Simulation summary

Al<sub>2</sub>Ga<sub>2</sub>N<sub>3</sub>As (space group P3m1, trigonal), at 5 GPa by r²SCAN -> volumetric change -3.417 %
AsGaS4 (space group I-4) by GGA-PBEsol -> compression modulus 20 GPa
Sn<sub>2</sub>NiInPd (space group P3m1, trigonal) by optB86b-vdW -> average DOS within approximately ±0.2 eV of the Fermi level 0.525 states/eV per atom
TaWNb2C4 (space group P3m1) by r²SCAN -> V/N 11.2 Å3/atom
CaCsP (space group P4/nmm, tetragonal), +1% biaxial strain in the (001) plane by optB88-vdW -> E<sub>strain</sub> 1.037 meV/atom, average in-plane normal stress (+ tensile, − compressive) 0.470 GPa
Al<sub>3</sub>CuLu<sub>2</sub> (space group P3m1, trigonal) by GGA-PBEsol -> V/N 18.8 Å3/atom
Zn2SnSiAs4 (space group I-42m), at 1.5 GPa by r²SCAN -> V/N 22.8 Å3/atom
AlCu<sub>2</sub>Ba (space group P6<sub>3</sub>/mmc, hexagonal) by r2SCAN+D3(BJ)-ATM -> V/N 22.6 Å3/atom
SnAu<sub>2</sub>Ba<sub>2</sub> (space group Immm, orthorhombic) by HSE06 -> average DOS within approximately ±0.2 eV of the Fermi level 0.251 states/eV per atom, Voigt–Reuss–Hill shear modulus 17.06 GPa, Hill-averaged Young's modulus 45.08 GPa, ν<sub>VRH</sub> 0.321, speed of sound (longitudinal, polycrystalline) 2.752 km/s, shear sound speed (polycrystalline) 1.413 km/s
Zn<sub>5</sub>Hg<sub>2</sub>S<sub>5</sub>Te<sub>2</sub> (space group R3m, rhombohedral) by HSE06 -> average electron effective mass 0.14 m₀
Cu<sub>4</sub>Cs<sub>4</sub>Te<sub>3</sub>Se (space group Cm, monoclinic) by r²SCAN -> V/N 41.1 Å3/atom
Na3AsS4 (space group Pmn21) by AM05 -> formation energy -0.70 eV/atom